At the LDA level, Ni2CuSn (Amm2) (remark: doubtful: it includes the strain energy of another functional's geometry) shows an energy of formation of -0.16 eV/atom.

According to HSE, NiAs-type SnCu (P63/mmc) has an energy of formation of -0.01 eV/atom.

According to WC, HfTiGe (P4/nmm) (remark: doubtful: it includes the strain energy of another functional's geometry) has an energy of formation of -0.74 eV/atom.

According to SCAN, hexagonal ordered Zr$_{0.5}$Ti$_{0.5}$Te (P-6m2, No. 187) (1 + 1 superlattice) has an energy of formation of -0.84 eV/atom.

At the SevenNet-l3i5 (machine-learned potential) level, rhombohedral ordered Na$_{0.5}$Li$_{0.5}$TaO$_3$ (R3, No. 146) (1 + 1 superlattice) shows an energy of formation of -2.66 eV/atom.

At the AM05 level, monoclinic CoPdSi$_2$ (P2$_1$/m, No. 11) (1 + 1 superlattice) (remark: doubtful: it includes the strain energy of another functional's geometry) shows an energy of formation of -0.65 eV/atom.

According to PET-OMat-S (machine-learned potential), L12 Pt$_3$Ti has an energy of formation of -0.86 eV/atom.

At the RPA@r2SCAN level, cubic Cr$_4$HfTa (F-43m, No. 216) shows an energy of formation of -0.14 eV/atom.

According to RPA@r2SCAN, Mg2C (Fm-3m) (remark: doubtful: it includes the strain energy of another functional's geometry) has an energy of formation of 0.09 eV/atom.

At the GGA-PBEsol level, orthorhombic CoFe$_3$ (Pmmn, No. 59) (remark: doubtful) shows an energy of formation of 0.01 eV/atom.

At the GGA-PBEsol level, trigonal ordered Na$_{0.5}$Li$_{0.5}$ScS$_2$ (P3m1, No. 156) (1 + 1 superlattice) shows an energy of formation of -1.78 eV/atom.

At the HSE level, tetragonal ordered Hf$_{0.5}$Ti$_{0.5}$In$_{0.5}$Al$_{0.5}$ (P4mm, No. 99) shows an energy of formation of -0.32 eV/atom.

At the SOGGA level, orthorhombic Al$_3$CoCuNi (Pmmm, No. 47) (1 + 1 superlattice) (remark: doubtful: it includes the strain energy of another functional's geometry) shows an energy of formation of -0.50 eV/atom.

According to PET-MAD-S 1.6 (machine-learned potential), orthorhombic GeNb$_2$SiTa (Pmc2$_1$, No. 26) (4 + 4 superlattice) has an energy of formation of -0.58 eV/atom.

According to PET-OMAD-S (machine-learned potential), WPd2Au (R-3m) has an energy of formation of -0.04 eV/atom.

At the r²SCAN level, tetragonal FeNi$_2$Pd (P4/mmm, No. 123) shows an energy of formation of -0.10 eV/atom.

At the AM05 level, tetragonal ordered ScHf$_{0.5}$Ti$_{0.5}$RuCo (P4mm, No. 99) (1 + 1 superlattice) (remark: doubtful: it includes the strain energy of another functional's geometry) shows an energy of formation of -0.50 eV/atom.

At the r²SCAN level, tetragonal Au$_3$TaZn$_2$ (P4/mmm, No. 123) shows an energy of formation of -0.17 eV/atom.

At the r2SCAN-L level, tetragonal CrIrNb$_2$ (P4/mmm, No. 123) (remark: doubtful: it includes the strain energy of another functional's geometry) shows an energy of formation of -0.23 eV/atom.

According to GGA-PBEsol, MoNi3 (P63/mmc) has an energy of formation of -0.06 eV/atom.

At the MACE-MPA-0 (machine-learned potential) level, cubic Al$_2$Rh (Fm-3m, No. 225) shows an energy of formation of -0.68 eV/atom.

According to MACE-MPA-0 (machine-learned potential), Zr2Ti2Ag (Cmmm) (1 + 1 superlattice) has an energy of formation of 0.01 eV/atom.

According to RPA@PBEsol, tetragonal FeNi$_2$V (P4/mmm, No. 123) (remark: doubtful: it includes the strain energy of another functional's geometry) has an energy of formation of -0.12 eV/atom.

According to rev-vdW-DF2, hexagonal Br$_2$HLu (P6$_3$/mmc, No. 194) has an energy of formation of -1.66 eV/atom.